DFT results

[r2SCAN and r2SCAN+rVV10] SnMgSb₂ in #122: largest electro-optic tensor element rij = 7.46 pm/V, maximum electro-optic figure of merit n³r = 305 pm/V, largest electro-optic n³r normalised to the permittivity along the field = 22.5 pm/V
[r2SCAN + SOC] BaPbO3 in Imma (remark: The undoped crystal's own electrons and holes change the coefficient by 10 μV/K or more up to 10¹⁸ per cm³ at 300 K, up to 10²⁰ at 600 K and up to 10²⁰ at 900 K, and the second set's often at heavier doping and lower temperature too. Those values, of which some even have their sign reversed, hang on the gap, and on giving electrons and holes the same relaxation time. r2SCAN usually makes a gap too narrow. HSE06 gives these bands a gap of 0.49 eV): intrinsic Seebeck coefficient along the c axis at room temperature = -72 μV/K, intrinsic Seebeck coefficient along the c axis at 600 K = -73 μV/K, intrinsic Seebeck coefficient along the c axis at 900 K = -79 μV/K
[HSE06 + SOC] Sn₂Bi₂Se₅ in #164: undoped electrical conductivity over relaxation time at room temperature = 0.11 ×10¹⁸ per Ω m s, undoped electrical conductivity over relaxation time at 600 K = 1.2 ×10¹⁸ per Ω m s, undoped electrical conductivity over relaxation time at 900 K = 3.3 ×10¹⁸ per Ω m s
[r2SCAN] AgSbTeO₆ in #163: static dielectric constant = 8.8